Computed values

Calculations on MnNi₂Si (manganese nickel silicide) in #221 with LDA (remark: not the ground state; doubtful: it includes the strain energy of another functional's geometry) yield a configurational energy (Fm3̄m ordering taken as zero) of 96.37 meV/atom. Calculations on Cs₂NaLaCl₆ (cesium sodium lanthanum chloride) in #123 (P4/mmm-ordered, unlike-pair fraction 33%) with PET-OMAD-S+D3(BJ) (machine-learned potential) yield a configurational energy (Fm3̄m ordering taken as zero) of 56.66 meV/atom. Calculations on Ba2YBiO6 in P4/mmm (P4/mmm order with 67% unlike pairs) with LDA (remark: doubtful: it includes the strain energy of another functional's geometry) yield a configurational energy (Fm3̄m ordering taken as zero) of 46.15 meV/atom. Calculations on MgSr2TeO6 in P4/mmm (P4/mmm order with 33% unlike pairs) with optB88-vdW (remark: doubtful: it includes the strain energy of another functional's geometry) yield a configurational energy (Fm3̄m ordering taken as zero) of 213.1 meV/atom.